Calculated properties

amorphous Al$_2$O$_3$ (bare surface), etch step *AlBr + HBr(g) → *AlBr-Br + H (on 1 Br) (HBr splitting its H-Br bond; once the site has reacted with 1 HBr), at a site with one Al that starts bonded to O at 1.71, O at 1.79, O at 1.82 and Br at 2.27 Å, 1.11 nm² cell by r2SCAN+rVV10 (remark: not checked against measurements; one patch of a glass that a learned potential made; other bonds change too; the product isn't quite the equation's) -> reaction energy (from the separated reactants to the product) -0.43 eV
β-Si$_3$N$_4$(0001) covered with NH$_2$ (6.0 nm⁻²) and NH (6.0 nm⁻²), band of the N-H stretch of hydrogen-bonded NH bonded to two Si (one mode per cell) at the reacting site after the step N-H* + Si(nPr)(OMe)3 → N-Si(nPr)(OMe)2* + MeOH, 1.5 nm² cell by r2SCAN+rVV10 (remark: such values missed their lab check in r2SCAN+rVV10; the product may have lower forms; rough for a hydrogen-bonded group) -> anharmonic wavenumber (Morse estimate) 3090 cm-1
reaction AlCpCl* → AlCl* + (Cp)* on Al/Cu-terminated θ-CuAl2(101) by RPBE//rev-vdW-DF2 -> activation barrier from the adsorbed reactant 0.40 eV
quartz-type germanium dioxide, point defect $\mathrm{H_{i}}$, net spin 0 μB at charge +1 and 1 μB at charge 0 by r2SCAN meta-GGA (remark: one charge is never the lowest (negative U); this method missed its lab check) -> transition level above valence band (+1/0) 4.15 eV, transition level below conduction band (+1/0) 0.07 eV
Sc-doped InSb (F-43m, 4.5×10²⁰ cm⁻³, 3.12% of In sites substituted), periodic array of neutral dopants, at the undoped r2SCAN+rVV10 lattice, no spin-orbit coupling by r2SCAN meta-GGA (remark: not checked against measurements) -> dopant scattering potential for electrons (rms matrix element times cell volume, between states 0.83 Å⁻¹ apart and 0.74 eV from the band edge) 130 eV Å³
non-crystalline HfO$_2$ layer over a non-crystalline In$_3$GaZn$_2$O$_8$ underlayer, Hf atom (bonded to 6 O at 2.00 to 2.27 Å; 3.1 Å from the defect's centre; 4.4 Å into the amorphous HfO2 from the interface) at an O vacancy (charge +2; 5.5 Å into the amorphous HfO2 from the interface) in a stack by r2SCAN ΔSCF on HSE06 geometries (remark: atoms' shifts narrowly missed their lab check; one small model of the interface; includes a wider rearrangement of the stack; atoms move off their sites; the frozen core made Hf's shifts 21% too large in test molecules; not converged with the cell's size) -> core-level Hf 4f binding-energy shift (relative to the same atom without the defect) 0.67 eV
wurtzite gallium nitride [P6$_3$mc, hexagonal], $\mathrm{Va_{Ga}}$-$\mathrm{Mg_{Ga}}$ associate, net spin 0 μB at charge 0 and 1 μB at charge -1, in a metastable form at charge -1 by HSE06 hybrid DFT (remark: a lower electronic state was found; such values missed their lab check) -> relaxation energy (charge 0, from the geometry of charge -1) 1.04 eV, Huang Rhys factor (charge 0, from the geometry of charge -1) 24, effective phonon energy (charge 0, along the 0/-1 configuration coordinate) 41 meV, relaxation energy (charge -1, from the geometry of charge 0) 1.02 eV, Huang Rhys factor (charge -1, from the geometry of charge 0) 25, effective phonon energy (charge -1, along the 0/-1 configuration coordinate) 37 meV
fluorinated monoclinic HfO2(-111), with 18.3 F per nm², one impact of a neutral 50 eV Ar atom, incident at 75° from the normal, on a line that passes 0.66 Å from F 1.8 Å above the top and 1.29 Å from F 1.0 Å above the top, slab at 0 K, depths below the host's highest atom, negative above it by r2SCAN molecular dynamics (remark: one trajectory, not a mean) -> kinetic energy of the projectile (at 99.2 fs) 29.74 eV
ZnInGaO4 [R3m], Ag on Zn's site, ordered model, charge +1 by DFT (PBEsol) (remark: its small supercell probably lowers the symmetry) -> on-site force constant of Ag (softest direction) 10.7 eV/Å², on-site force constant of Ag (intermediate direction) 10.8 eV/Å², on-site force constant of Ag (stiffest direction) 27.3 eV/Å²
α-cristobalite SiO2(101) with 4.9 single silanols per nm², band of the wag of CH2 bonded to C and N (2 modes per cell) at the reacting site after the step O-H* + SiMe3(NC4H8) → O-SiMe2(NC4H8)* + CH4, 1.6 nm² cell by DFT (PBEsol) (remark: not checked against measurements; the product may have lower forms; rough, from few k-points) -> infrared intensity (per cell, summed over both in-plane directions) 11 km/mol
first transition state in the aqueous cleavage of the Si-O bond of Si(OH)F2-OSi(OH)3 (a cluster model of SiO2) by HF with HCl, 3 further explicit waters, etchant at 1 mol/L, its parts already together, associative path; at this point: Si-F forms by B3LYP-D4/C-PCM -> Si-O distance (bond to the leaving group) 1.606 Å, magnitude of the imaginary frequency 238 cm-1, Si-F distance (forming bond) 2.273 Å, angle between the forming bond and the bond to the leaving group 83 degrees
reaction ScCp3* → Sc(cyclo[CCHCHCHCH])Cp2* + H* on Al/Sc-terminated Al3Sc(111) precovered with 15.3 Al per nm², 2.03 nm² cell by RPBE//rev-vdW-DF2 (remark: the surface itself rearranges; the barrier may be too high, as the path starts above the reactants' lowest state; a lower path, on which other bonds change too, may exist; the barrier may be too low, as DFT didn't follow the whole path) -> activation barrier from the adsorbed reactant 1.26 eV
free-standing (101)-oriented anatase TiO$_2$ film (I41/amd, 6 cation layers thick), 2×1 cell, bare, doped with 2 N for O and 1 O vacancy per 39 Å² cell, dopants in the second cation layer by one-shot HSE06 on r2SCAN+rVV10 orbitals and geometries (remark: not checked against measurements; the k-mesh can miss a band edge) -> ionisation energy (face near the dopants) 7.66 eV, ionisation energy (far face) 7.74 eV
amorphous ternary oxide containing gallium and zinc in a mole ratio of 5 to 1, Ga atom (neighbours O at 1.88, 1.92, 1.93, 1.94 and 1.97 Å; nearest metal Ga at 2.79 Å; 2.29 Å from the defect) at interstitial H (charge +1; as a hydroxyl; nearest metals Ga at 2.3 Å, Ga at 2.3 Å, Ga at 2.5 Å, Ga at 3.3 Å and Ga at 3.3 Å) by LAK ΔSCF on r2SCAN geometries (remark: not checked against measurements; a learned potential made the glass; without the cell's charged background, about 0.2 eV higher per unit of positive charge) -> core-level Ga 2p binding-energy shift (relative to its element's mean in the defect-free film) 0.33 eV
reaction SiCl$_4$* → SiCl$_3$* + Cl* on Ni-terminated δ-Ni$_2$Si(100) (b < a < c) with 22.9 Ni per nm² preadsorbed, 1.05 nm² cell by rev-vdW-DF2 (remark: this method missed its lab check on clean surfaces' barriers; the saddle is mainly another motion than the bond's breaking; further bonds break past the saddle) -> activation barrier from the adsorbed reactant 0.08 eV, energy of the transition state relative to the gas-phase reactant -0.83 eV
gas-phase dissociative electron attachment e⁻ + VCpF → VF⁻ + Cp by ωB97M-V//ωB97X-D3(BJ) (remark: not checked against measurements) -> thermochemical threshold energy at 0 K 3.62 eV